Calculated properties

A (110)-oriented surface of Ba2RuH6 (No. 225) (terminated by 2 H over Ba2RuH2, from the bulk band edges) was studied in DFT-HSE06, where its electron affinity equals 1.33 eV.
Within r2SCAN+rVV10 with HSE06 band edges, Pm on Hg's site in HgCdSeS (R3m) (in the growth that favours it most) is found to have a formation energy with Fermi level in mid gap of 1.11 eV.
Within DFT-HSE06, the (010) surface of KCuO2 (Cmcm) (ending in K over 2 O, from the bulk band edges) is found to have an ionization energy of 4.40 eV.
Within DFT-HSE06, Cd substituting for Ag in AgCuS (No. 63) is found to have a transition level above valence band (+1/0) of 0.70 eV, a transition level below conduction band (+1/0) of 0.33 eV, a transition level above valence band (0/-1) of 0.72 eV and a transition level below conduction band (0/-1) of 0.31 eV.
The (001) surface of ZrNiSi (Pnma) (ending in Ni over Si) was studied in DFT-r2SCAN, where its tensile surface stress averaged over directions equals 1.0 N/m.
Within r2SCAN+rVV10, a (100)-oriented surface of Ca3AsBr3 (No. 221) (terminated by CaBr2 over Ca2AsBr, from the bulk band edges) is found to have an ionization energy of 4.21 eV.
Within r2SCAN with HSE06 band edges, antisite Sn on the Ba sublattice in Ba2Sn3O8 (No. 12) (remark: further charges may be stable) is found to have an emission width at 300 K (electron capture at charge +2) of 0.67 eV.
A pair made of a F interstitial defect and C substituting for O in monoclinic ZrO2 was studied in PBE0 (remark: C_O–F_i(-1) can rearrange into a lower defect; the host may rearrange around C_O–F_i(-1); C_O–F_i can rearrange into a lower defect), where its transition level above valence band (-1/-3) equals 4.14 eV.
Within r2SCAN with HSE06 band edges, a native Si interstitial in HP-clinoenstatite MgSiO3 (in the growth that favours it most) is found to have a formation energy with Fermi level at valence band top (charge +4) of -6.63 eV, a formation energy with Fermi level at valence band top (charge +3) of -4.32 eV, a formation energy with Fermi level at valence band top (charge +2) of -0.81 eV, a formation energy with Fermi level at valence band top (charge +1) of 3.80 eV, a formation energy with Fermi level at valence band top (charge 0) of 7.81 eV and a formation energy with Fermi level at valence band top (charge -1) of 12.86 eV.
Within DFT-HSE06, Zn on Si's site next to interstitial Fe in diamond cubic Si (Fd-3m) is found to have a binding energy (positive if they attract) (Zn_Si(-1) + Fe_i(+1) → Zn_Si–Fe_i(0)) of 1.44 eV and a binding energy (positive if they attract) (Zn_Si(-2) + Fe_i(+1) → Zn_Si–Fe_i(-1)) of 1.30 eV.
A (100)-oriented surface of tetragonal Rb2TeI6 (No. 128) (terminated by I over I and Rb2TeI2, from the bulk band edges) was studied in r2SCAN+rVV10, where its ionization energy equals 6.17 eV.
Within RPA+ on HSE06's orbitals, interstitial H (H_i) diffusion in orthorhombic Si2N2O (singly positive) (remark: this method missed its lab check) is found to have a migration barrier (along [0 0 1]) of 1.75 eV.
A (011)-oriented surface of Ga2SnSe4 (No. 66) (terminated by 2 Se over Ga, from the bulk band edges) was studied in r2SCAN+rVV10, where its electron affinity equals 4.31 eV.
A (10-11)-oriented surface of SrCuF6 (No. 166) (terminated by half a layer of Sr over 2 F) was studied in DFT-r2SCAN, where its surface energy equals 0.65 J/m2.
A (111)-oriented surface of LuRh3B (No. 221) (terminated by half a layer of B over LuRh3) was studied in DFT-r2SCAN, where its tensile surface stress averaged over directions equals 1.9 N/m.
Within r2SCAN+U, a (010)-oriented surface of Ni2P2O7 (No. 12) (terminated by Ni over 2 O) is found to have an outer atoms move out from slab middle (Ni) of -0.26 Å.